Task: estimate the HSE06 result for Al_Hf–Al_Hf in monoclinic HfO2 (remark: the host may rearrange around Al_Hf–Al_Hf(+2); a lower state of Al_Hf–Al_Hf(+2) may be missing; the host may rearrange around Al_Hf(+1)).
Answer: binding energy (positive if they attract) (Al_Hf(+1) + Al_Hf(+1) → Al_Hf–Al_Hf(+2)) 2.14 eV

Task: estimate the r²SCAN result for a (010)-oriented surface of Ta3ZnN (Cmcm, #63) (Zn termination above 2 Ta).
Answer: work function 4.55 eV